Calculated properties

Task: estimate the RPBE//rev-vdW-DF2 result for atomic Cl adsorbed on Ni-terminated δ-Ni₂Si(100) (axes b < a < c) precovered with 9.6 O per nm² (simulation cell of 1.05 nm² in the surface plane) (remark: the same calculation in rev-vdW-DF2 missed its lab check on clean surfaces; the surface itself rearranges; the layer rearranges into a lower form than its reference; may include a further rebuilding of the surface).
Answer: adsorption energy (negative values indicate binding) -2.69 eV and change in adsorbate binding energy from the clean surface (positive = weakened, negative = strengthened) 0.39 eV

Q: What does HSE06-D3//r2SCAN+rVV10 give for tBuNH2 adsorbed on bare monoclinic HfO2(-111) (coverage 0.76 × 10¹⁴ cm⁻², molecular state)?
A: The E_ads (negative for stable adsorption) is -1.81 eV.